First-principles data

Calculations on NiCN₂ (R3̄m) (-4.5% (0001) biaxial strain) with MACE-MPA-0 (machine-learned potential) yield a maximum phonon frequency at Γ (simulation cell) of 1958 1/cm, a strain energy E_s of 27.26 meV atom⁻¹ and an average of the two in-plane principal stresses (tension taken as positive) of -10.53 GPa.
Calculations on AgBC₄P₄ (P4̄3m) with r2SCAN yield a maximum phonon frequency at Γ (simulation cell) of 1505 1/cm.